RPBE//rev-vdW-DF2 predicts that the reaction Ru(dmbd)(CO)3* → Ru(dmbd)(CO)2* + CO* on Ru(0001) precovered with 1.3 dmbd per nm² (1.59 nm² cell, dmbd: 2,3-dimethylbutadiene) (remark: the top lies below the separated reactants or products) has an energy of the transition state relative to the gas-phase reactant of -0.57 eV and an energy of the transition state less that on the clean surface, both relative to the gas of 0.38 eV.

RPBE//rev-vdW-DF2 predicts that the reaction cyclo[CH2CH2CH2CH2CH2CH2]* → cyclo[CH2CH2CH2CH2CH2CH]* + H* on Mo(111) has an energy of the transition state relative to the gas-phase reactant of 1.09 eV.